Calculations on the band of the antisymmetric N-H stretch of weakly hydrogen-bonded NH2 bonded to Si (3 modes per cell) at the reacting site before the step N-H* + Hf(NEtMe)4 → N-Hf(NEtMe)3* + HNEtMe on α-cristobalite SiO2(101) with 4.9 NH2 per nm² (1.6 nm² cell) with r2SCAN+rVV10 (remark: such values missed their lab check in r2SCAN+rVV10; one of several forms of this termination; rough for a hydrogen-bonded group) yield a ν_anh (Morse estimate) of 3442 cm-1.